First-principles data

When the (101) surface of YAg4Zn2 [I4/mmm] is calculated with r2SCAN, the surface energy γ is 1.16 J/m2.
When the (001) face of monoclinic Sr2AgTaO6 (strontium silver tantalum oxide) [P2_1/m, no. 11] is calculated with r2SCAN (remark: may be polar), the surface energy γ is 0.96 J/m2.
When the (131) face of orthorhombic La3CSb [Cmcm, no. 63] is calculated with r2SCAN, the surface energy γ is 0.60 J/m2.
When the (11-21) surface of AcRh6Sn4 [P-6m2] is calculated with r2SCAN, the surface energy γ is 1.44 J/m2.